{"formula": "gaseous RhH(PF3)4⁻", "case": "doublet, anion of: hydridotetrakis(trifluorophosphine)rhodium", "xc": "ωB97X-D3(BJ)", "ZPVE [eV]": 1.264}
{"formula": "gaseous Rh(EtCp)2", "case": "name: bis(ethylcyclopentadienyl)rhodium", "xc": "ωB97X-D3(BJ)", "ZPVE [eV]": 7.659}
{"formula": "gaseous Sc(MeCp)⁺", "case": "doublet, cation of: (methylcyclopentadienyl)scandium", "xc": "ωB97X-D3(BJ)", "ZPVE [eV]": 3.051}
{"formula": "gaseous Pb(OH)2", "case": "name: dihydroxolead", "xc": "ωB97X-D3(BJ)", "ZPVE [eV]": 0.701, "lowest harmonic wavenumber ν̃_min [cm⁻¹]": 169, "highest harmonic frequency [cm⁻¹]": 3892}
{"formula": "gaseous SeMeBr⁺", "case": "doublet, cation of: bromo(methyl)selenium", "xc": "ωB97X-D3(BJ)", "ZPVE [eV]": 1.040, "lowest harmonic wavenumber ν̃_min [cm⁻¹]": 134, "highest harmonic frequency [cm⁻¹]": 3188}
{"formula": "gaseous MoCl3(PMe3)2⁻", "case": "triplet, anion of: trichlorobis(trimethylphosphine)molybdenum", "xc": "ωB97X-D3(BJ)", "ZPVE [eV]": 6.381}
{"formula": "gaseous ZnCl2(py)", "case": "name: dichloro(pyridine)zinc", "xc": "ωB97X-D3(BJ)", "ZPVE [eV]": 2.569}
{"formula": "gaseous BOF", "case": "name: fluorooxoboron", "xc": "ωB97X-D3(BJ)", "ZPVE [eV]": 0.260}
{"formula": "gaseous LaCl2(NEtMe)⁺", "case": "doublet, cation of: dichloro(ethylmethylamido)lanthanum", "xc": "ωB97X-D3(BJ)", "ZPVE [eV]": 3.017}
{"formula": "gaseous SnCl2Br⁻", "case": "singlet, anion of: bromodichlorotin", "xc": "ωB97X-D3(BJ)", "ZPVE [eV]": 0.068}
{"formula": "gaseous Al(iPr)Cl", "case": "name: chloro(isopropyl)aluminium", "xc": "ωB97X-D3(BJ)", "ZPVE [eV]": 2.580}
{"formula": "gaseous IrCp(CO)(PH3)", "case": "name: carbonyl(cyclopentadienyl)(phosphine)iridium", "xc": "ωB97X-D3(BJ)", "ZPVE [eV]": 3.341}